First-principles data

Task: estimate the r2SCAN+rVV10 result for SrTe3 [P4/mmm].
Answer: 4d-projected local density of states at the Fermi level per eV per strontium atom 0.028, 5s-projected local density of states at the Fermi level per eV per tellurium atom 0.017 and 5p-projected local density of states at the Fermi level per eV per tellurium atom 0.37

Q: What does r2SCAN meta-GGA give for Zn4Au3CuSr2 [P-4m2]?
A: The interband imaginary permittivity ε″ at 3 eV is 4.6 and the interband imaginary permittivity ε″ at 5 eV is 4.7.